When Te lattice diffusion in face-centred cubic Ag is calculated with RPBE (remark: the same calculation in r2SCAN missed its lab check), the energy of the substitutional Te above the most stable state of Te there is 0.00 eV and the energy of the pair of substitutional Te and a vacancy on Ag sites above the most stable state of Te there is 0.41 eV.